Calculated properties

formula  symmetry  system  method  remark  mean outward shift of the defect site's first shell of neighbours [Å]  largest shift of a host atom [Å]
SnSb₃  Pmm2  neutral antimony monovacancy (next to 6 Sb), 32 atoms/cell  DFT (r2SCAN)  -  -0.172  0.514
Mg3Pb4S7  R-3m  neutral Mg vacancy (site 1 of 2), 42-atom cell  DFT (r2SCAN)  -  0.178  0.211
TaMo₂RuGe₈  Pm  neutral germanium monovacancy (site 4 of 8), 24 atoms/cell  DFT (r2SCAN)  -  0.006  0.100
Ba2BiTaO6  R-3  neutral Bi vacancy, 40-atom cell  DFT (r2SCAN)  -  0.010  0.334
C15 PuIr₂  -  neutral iridium on the plutonium site, 24 atoms/cell  DFT-PBEsol  -  -0.040  0.170
SiGe  R3  neutral Si vacancy (next to 2 Ge and 2 Si), 32-atom cell  DFT (r2SCAN)  -  -0.353  1.264
ZrNbRu2  Fm-3m  neutral Zr-on-Ru antisite, 32-atom cell  DFT (r2SCAN)  -  0.021  0.046
Ta2TiC3  Pmmm  neutral Ta-on-Ti antisite, 48-atom cell  DFT (r2SCAN)  -  0.013  0.021
NbWS₃Te  Pm  neutral tellurium on the tungsten site, 36 atoms/cell  r2SCAN+D3(BJ)  -  0.239  0.446
MgPt₉Al₂  P4/mmm  neutral magnesium on the platinum site (site 2 of 4), 48 atoms/cell  DFT (r2SCAN)  -  0.007  0.117
NiAl₃  Pmmm  neutral aluminum monovacancy (next to 10 Al and 2 Ni), 32 atoms/cell  DFT (r2SCAN)  -  -0.044  0.137
Mg₆VFeO₈  P4/mmm  neutral vanadium on the magnesium site (site 1 of 3), 32 atoms/cell  DFT (r2SCAN)  -  0.045  0.049
Sc₃TiN₄  Cmmm  neutral titanium on the scandium site (site 1 of 2), 32 atoms/cell  DFT (r2SCAN)  -  -0.054  0.057
Cu₂ZnSnSe₂Te₂  Fmm2  neutral selenium monovacancy, 32 atoms/cell  DFT (r2SCAN)  -  0.373  0.700
Cr₄InAlC₂  P-6m2  neutral chromium on the indium site, 32 atoms/cell  DFT-PBEsol  doubtful  -0.015  0.034
BaSrTiSe₄  P2₁/m  neutral barium monovacancy, 28 atoms/cell  DFT (r2SCAN)  -  0.074  0.266
Zr₃Ni₂Si₄  C2/m  neutral silicon monovacancy (3-fold site), 27 atoms/cell  DFT (r2SCAN)  -  0.074  0.385
Ca2PtGe2  C2/m  neutral Ge vacancy (4-fold site), 30-atom cell  DFT (r2SCAN)  -  0.184  0.245
InGaBAs₃  P1  neutral indium monovacancy (site 2 of 2), 24 atoms/cell  DFT (r2SCAN)  -  -0.310  0.540
ordered MgS₀.₅Te₀.₅  R3m  neutral tellurium monovacancy, 64 atoms/cell  DFT (r2SCAN)  -  -0.319  0.569
CsMgInAs₂  C2/m  neutral arsenic monovacancy (3-fold site), 30 atoms/cell  DFT (r2SCAN)  -  -0.094  0.187
CsCaN₃O₆  R3  neutral calcium monovacancy, 44 atoms/cell  DFT (r2SCAN)  -  0.025  0.201
Y6InTe5  C2/m  neutral Te vacancy (site 1 of 3), 36-atom cell  DFT (r2SCAN)  -  -0.082  0.114
ZrCuAl  P31m  neutral copper on the aluminum site, 27 atoms/cell  DFT (r2SCAN)  -  -0.021  0.081